{"formula": "double perovskite Pb2MgTeO6", "sg": "R-3, #148", "xc": "r²SCAN shifted to the HSE06 gap", "optical absorption edge at 1 μm⁻¹ (direct transitions only) [eV]": 4.48, "calculated absorption edge offset above E_g [eV]": 0.45, "optical absorption edge at 10 μm⁻¹ (direct transitions only) [eV]": 4.78, "direct optical absorption coefficient α at λ = 589 nm [per μm]": 0.00, "ideal solar cell efficiency η (thickness L = 0.5 μm, direct absorption) [%]": 0.0}
{"formula": "NaMgInCl6", "sg": "P-31c, #163", "xc": "r²SCAN+rVV10 shifted to the HSE06 gap", "optical absorption edge at 1 μm⁻¹ (direct transitions only) [eV]": 5.26, "calculated absorption edge offset above E_g [eV]": 0.06, "optical absorption edge at 10 μm⁻¹ (direct transitions only) [eV]": 5.52, "direct optical absorption coefficient α at λ = 589 nm [per μm]": 0.00, "ideal solar cell efficiency η (thickness L = 0.5 μm, direct absorption) [%]": 0.0}
{"formula": "C14H11IN2S", "sg": "P-1, #2", "xc": "r²SCAN+rVV10 shifted to the HSE06 gap", "optical absorption edge at 1 μm⁻¹ (direct transitions only) [eV]": 3.61, "calculated absorption edge offset above E_g [eV]": 0.24, "optical absorption edge at 10 μm⁻¹ (direct transitions only) [eV]": 3.74, "direct optical absorption coefficient α at λ = 589 nm [per μm]": 0.00, "ideal solar cell efficiency η (thickness L = 0.5 μm, direct absorption) [%]": 1.0}
{"formula": "La3Fe2Cr2CmO12", "sg": "Pmm2, #25", "xc": "r²SCAN+U shifted to the HSE06 gap", "optical absorption edge at 1 μm⁻¹ (direct transitions only) [eV]": 3.66, "calculated absorption edge offset above E_g [eV]": 0.12, "optical absorption edge at 10 μm⁻¹ (direct transitions only) [eV]": 3.84, "direct optical absorption coefficient α at λ = 589 nm [per μm]": 0.00, "ideal solar cell efficiency η (thickness L = 0.5 μm, direct absorption) [%]": 0.7}
{"formula": "GaH2P3O10", "sg": "P2_1/c, #14", "xc": "r²SCAN shifted to the HSE06 gap", "optical absorption edge at 1 μm⁻¹ (direct transitions only) [eV]": 8.02, "calculated absorption edge offset above E_g [eV]": 0.63, "optical absorption edge at 10 μm⁻¹ (direct transitions only) [eV]": 8.84, "direct optical absorption coefficient α at λ = 589 nm [per μm]": 0.00, "ideal solar cell efficiency η (thickness L = 0.5 μm, direct absorption) [%]": 0.0}
{"formula": "LiSrInF6", "sg": "P312", "xc": "r²SCAN shifted to the HSE06 gap", "optical absorption edge at 1 μm⁻¹ (direct transitions only) [eV]": 7.99, "calculated absorption edge offset above E_g [eV]": 0.16, "optical absorption edge at 10 μm⁻¹ (direct transitions only) [eV]": 8.42, "direct optical absorption coefficient α at λ = 589 nm [per μm]": 0.00, "ideal solar cell efficiency η (thickness L = 0.5 μm, direct absorption) [%]": 0.0}
{"formula": "YGa2BO6", "sg": "C2/c", "xc": "r²SCAN shifted to the HSE06 gap", "optical absorption edge at 1 μm⁻¹ (direct transitions only) [eV]": 5.54, "calculated absorption edge offset above E_g [eV]": 0.17, "optical absorption edge at 10 μm⁻¹ (direct transitions only) [eV]": 6.32, "direct optical absorption coefficient α at λ = 589 nm [per μm]": 0.00, "ideal solar cell efficiency η (thickness L = 0.5 μm, direct absorption) [%]": 0.0}
{"formula": "Cs2PdF4", "sg": "P4/mmm, #123", "xc": "r²SCAN shifted to the HSE06 gap", "optical absorption edge at 1 μm⁻¹ (direct transitions only) [eV]": 6.61, "calculated absorption edge offset above E_g [eV]": 2.53, "optical absorption edge at 10 μm⁻¹ (direct transitions only) [eV]": 6.85, "direct optical absorption coefficient α at λ = 589 nm [per μm]": 0.00, "ideal solar cell efficiency η (thickness L = 0.5 μm, direct absorption) [%]": 0.0}
{"formula": "BaH2", "sg": "Pnma", "xc": "r²SCAN shifted to the HSE06 gap", "optical absorption edge at 1 μm⁻¹ (direct transitions only) [eV]": 4.43, "calculated absorption edge offset above E_g [eV]": 0.60, "optical absorption edge at 10 μm⁻¹ (direct transitions only) [eV]": 4.51, "direct optical absorption coefficient α at λ = 589 nm [per μm]": 0.00, "ideal solar cell efficiency η (thickness L = 0.5 μm, direct absorption) [%]": 0.0}
{"formula": "TlSbF4", "sg": "P2_1/c, #14", "xc": "r²SCAN shifted to the HSE06 gap", "optical absorption edge at 1 μm⁻¹ (direct transitions only) [eV]": 5.44, "calculated absorption edge offset above E_g [eV]": 0.25, "optical absorption edge at 10 μm⁻¹ (direct transitions only) [eV]": 5.75, "direct optical absorption coefficient α at λ = 589 nm [per μm]": 0.00, "ideal solar cell efficiency η (thickness L = 0.5 μm, direct absorption) [%]": 0.0}
{"formula": "InNb(PO4)2(SO4)", "sg": "Cc", "xc": "r²SCAN shifted to the HSE06 gap", "optical absorption edge at 1 μm⁻¹ (direct transitions only) [eV]": 4.36, "calculated absorption edge offset above E_g [eV]": 0.06, "optical absorption edge at 10 μm⁻¹ (direct transitions only) [eV]": 4.73, "direct optical absorption coefficient α at λ = 589 nm [per μm]": 0.00, "ideal solar cell efficiency η (thickness L = 0.5 μm, direct absorption) [%]": 0.0}
{"formula": "Sr3NiPtO6", "sg": "R-3c", "xc": "r²SCAN+U shifted to the HSE06 gap", "optical absorption edge at 1 μm⁻¹ (direct transitions only) [eV]": 4.36, "calculated absorption edge offset above E_g [eV]": 0.17, "optical absorption edge at 10 μm⁻¹ (direct transitions only) [eV]": 4.90, "direct optical absorption coefficient α at λ = 589 nm [per μm]": 0.00, "ideal solar cell efficiency η (thickness L = 0.5 μm, direct absorption) [%]": 0.0}
{"formula": "K2NaIrCl6", "sg": "I4/m, #87", "xc": "r²SCAN+rVV10 shifted to the HSE06 gap", "optical absorption edge at 1 μm⁻¹ (direct transitions only) [eV]": 3.49, "calculated absorption edge offset above E_g [eV]": 0.20, "optical absorption edge at 10 μm⁻¹ (direct transitions only) [eV]": 5.53, "direct optical absorption coefficient α at λ = 589 nm [per μm]": 0.00, "ideal solar cell efficiency η (thickness L = 0.5 μm, direct absorption) [%]": 1.3}
{"formula": "CsKCdBr4", "sg": "P21/m", "xc": "r²SCAN+rVV10 shifted to the HSE06 gap", "optical absorption edge at 1 μm⁻¹ (direct transitions only) [eV]": 4.51, "calculated absorption edge offset above E_g [eV]": 0.07, "optical absorption edge at 10 μm⁻¹ (direct transitions only) [eV]": 5.19, "direct optical absorption coefficient α at λ = 589 nm [per μm]": 0.00, "ideal solar cell efficiency η (thickness L = 0.5 μm, direct absorption) [%]": 0.0}
{"formula": "BiCdO2Cl", "sg": "P2_1/m, #11", "xc": "r²SCAN+rVV10 shifted to the HSE06 gap", "optical absorption edge at 1 μm⁻¹ (direct transitions only) [eV]": 4.35, "calculated absorption edge offset above E_g [eV]": 0.18, "optical absorption edge at 10 μm⁻¹ (direct transitions only) [eV]": 4.82, "direct optical absorption coefficient α at λ = 589 nm [per μm]": 0.00, "ideal solar cell efficiency η (thickness L = 0.5 μm, direct absorption) [%]": 0.0}
{"formula": "C11H7Cl2NS", "sg": "P2_1, #4", "xc": "r²SCAN+rVV10 shifted to the HSE06 gap", "optical absorption edge at 1 μm⁻¹ (direct transitions only) [eV]": 4.40, "calculated absorption edge offset above E_g [eV]": 0.11, "optical absorption edge at 10 μm⁻¹ (direct transitions only) [eV]": 4.40, "direct optical absorption coefficient α at λ = 589 nm [per μm]": 0.00, "ideal solar cell efficiency η (thickness L = 0.5 μm, direct absorption) [%]": 0.0}